Q: What does PBE0 give for a complex of hydrogen in an interstitial position and aluminum replacing silicon in α-quartz silicon dioxide (space group P3_221) (remark: Al_Si–H_i(-2) is lower with its parts further apart)?
A: The transition level above valence band (0/-2) is 6.95 eV.

Task: estimate the r2SCAN with HSE06 band edges result for an oxygen self-interstitial in K2Zn(H2P2O7)2·2H2O (space group P-1).
Answer: transition level above valence band (-1/-2) 3.32 eV and transition level below conduction band (-1/-2) 3.81 eV

Q: What does r2SCAN with HSE06 band edges give for a nitrogen antisite on the antimony site in wurtzite-derived Mg2SbN3?
A: The transition level above valence band (+1/0) is 1.07 eV, the transition level below conduction band (+1/0) is 1.64 eV, the transition level above valence band (0/-2) is 2.68 eV and the transition level below conduction band (0/-2) is 0.02 eV.

Q: What does HSE give for a selenium self-interstitial in Zn3CdSe4 (space group Amm2)?
A: The transition level above valence band (+1/0) is 0.16 eV and the transition level below conduction band (+1/0) is 1.87 eV.

Q: What does HSE give for fluorine replacing oxygen in Nb3AgO8 (space group Ibam) (8j, frac. coords. 0.01 0.17 0) (remark: further charges may be stable)?
A: The transition level above valence band (+1/0) is 2.65 eV and the transition level below conduction band (+1/0) is 0.39 eV.

Task: estimate the HSE result for lanthanum replacing calcium in heidornite (Na2Ca3B5O18S2H2Cl) (at (0.09, 0.26, 0.6), Wyckoff 8f).
Answer: transition level above valence band (+1/0) 6.19 eV, transition level below conduction band (+1/0) 1.32 eV, transition level above valence band (0/-1) 6.41 eV and transition level below conduction band (0/-1) 1.10 eV

Q: What does r2SCAN with HSE06 band edges give for K on Ge's site in zinc-blende GeSi (space group F-43m)?
A: The transition level above valence band (+1/0) is 0.17 eV, the transition level below conduction band (+1/0) is 0.93 eV, the transition level above valence band (0/-1) is 0.63 eV, the transition level below conduction band (0/-1) is 0.47 eV, the transition level above valence band (-1/-2) is 1.01 eV and the transition level below conduction band (-1/-2) is 0.09 eV.

Task: estimate the r²SCAN result for Lu on Hf's site next to Y on Hf's site in monoclinic HfO2 (space group P21/c).
Answer: transition level above valence band (0/-2) 0.28 eV

Q: What does DD-RSH-CAM give for interstitial H in Y3ScO6 (space group R-3) (remark: further charges may be stable)?
A: The transition level above valence band (+1/-1) is 4.85 eV and the transition level below conduction band (+1/-1) is 2.69 eV.

Task: estimate the DD-RSH-CAM result for a strontium antisite on the scandium site in Sr2Sc2B4O11 (space group P-1) (remark: further charges may be stable).
Answer: transition level above valence band (0/-1) 2.32 eV and transition level below conduction band (0/-1) 6.38 eV

Task: estimate the r2SCAN with HSE06 band edges result for a missing magnesium atom in HgMg3S4 (space group P-43m) (remark: further charges may be stable).
Answer: transition level above valence band (+4/+2) 0.36 eV, transition level below conduction band (+4/+2) 2.62 eV, transition level above valence band (+2/0) 1.01 eV, transition level below conduction band (+2/0) 1.97 eV, transition level above valence band (-1/-2) 1.80 eV and transition level below conduction band (-1/-2) 1.18 eV

Q: What does HSE give for interstitial S in wurtzite ZnS (space group P63mc)?
A: The transition level above valence band (+2/+1) is 0.16 eV, the transition level below conduction band (+2/+1) is 3.27 eV, the transition level above valence band (+1/0) is 0.58 eV, the transition level below conduction band (+1/0) is 2.86 eV, the transition level above valence band (0/-2) is 3.18 eV and the transition level below conduction band (0/-2) is 0.26 eV.